{"formula": "MgHfPtZn", "sg": "F-43m, no. 216", "case": "+0.75% biaxial strain in the (001) plane", "xc": "HSE", "density of states N(E) averaged over approximately EF ± 0.2 eV [states/eV per atom]": 0.362, "mean magnitude of the group velocity on the Fermi surface [10⁵ m/s]": 5.054, "strain energy [meV per atom]": 0.740, "avg. in-plane stress (+ = tension) [GPa]": 0.909}